Computed values

HSE06 gives monoclinic CdZn3Se2Te2 (Pm, #6) a calculated direct gap Eg,dir of 1.568 eV.
PBE gives a sheet of MnBi2Te4 a unit-cell edge length a of 4.340 Å, a mean nearest-neighbor separation of 3.003 Å, a thickness between the outermost atoms of 10.89 Å, a d_min(Mn–first shell) of 2.934 Å and a longest Mn–neighbour distance in the first coordination sphere of 2.934 Å.
GFN1-xTB (tight binding) predicts that rhombohedral MoSi7C8 (R3m, #160) (at 2 GPa) has a mean atomic volume of 11.5 Å3/atom.
PBE gives rhombohedral TiFe3O6 (R3, #146) (+1% biaxial strain in the (0001) plane) a strain perpendicular to the (0001) plane of -0.958 %.
PBEsol gives layered lithium nickel oxide (R-3m, #166) (-0.75% biaxial strain in the (0001) plane) an average electron speed at the Fermi level of 1.633 10⁵ m/s, a near-EF spin polarization of 99.92 % and a largest local spin magnetic moment μ_spin of 0.746 Bohr magnetons.
PBE predicts that monoclinic HfZrTi2Si4 (Pm, #6) (+1.5% uniaxial strain along [001]) has a longest Hf–neighbour distance in the first coordination sphere of 2.858 Å and a mean transverse strain ε_trans of -0.421 %.
HSE06 gives orthorhombic ordered TlCl0.5I0.5 (Amm2, #38) (-4.5% uniaxial strain along [100], other dimensions held) a calculated direct gap Eg,dir of 2.413 eV.
HSE06@PBE gives BaSrZr2O6 (Fm-3m) (+0.8% biaxial strain in the (111) plane) a calculated direct gap Eg,dir of 5.031 eV.